DFT results

According to r2SCAN, the (001) surface of HfTaGe [I4/mmm] (14.6-Å-thick slab) has an E_vac − E_F of 3.18 eV.

According to HSE06, the (101) surface of Mg4SnSb [P4/mmm] (15.7 Å film) has an E_vac − E_F of 2.79 eV.

At the PBEsol level, the (0001) surface of Co3Ga2Al2 [R-3m] (12.8-Å-thick slab) shows an E_vac − E_F of 4.84 eV.

At the r2SCAN+SOC level, the (110) surface of Nb2CN [Cmc21] (4.1 Å film) shows an E_vac − E_F of 2.77 eV.

At the r2SCAN level, the (100) surface of MnPt2Cu6 [C2/m] (10.5-Å-thick slab) (remark: not the ground state) shows an E_vac − E_F of 4.28 eV.

At the r2SCAN level, the (001) surface of TaPd2 [I4/mmm] (8.4-Å-thick slab) shows an E_vac − E_F of 5.06 eV.

According to PBEsol, the (10-10) surface of Au3Ag3Al2 [P-62m] (18.8 Å film) has an E_vac − E_F of 4.68 eV.

According to r2SCAN, a nanosheet of RuTlOCl4 [C2/m] (2 ML) has an E_vac − E_F of 6.86 eV.

At the PBEsol level, the (110) surface of ordered Pt2Ge0.2Si0.8 [C2/m] (10.7-Å-thick slab) shows an E_vac − E_F of 5.09 eV.

According to HSE06, the (101) surface of ZrCd [P4/nmm] (8.7-Å-thick slab) has an E_vac − E_F of 3.58 eV.

According to HSE06, the (001) surface of HfCrSi [Pnma] (11.7-Å-thick slab) has an E_vac − E_F of 4.24 eV.

According to LAK, a neutral selenium-site vacancy (VSe) (next to 3 Hf) in a sheet of Hf2ZrSe6 (27-atom host supercell) (remark: doubtful) has an E_vac − E_F of 4.68 eV.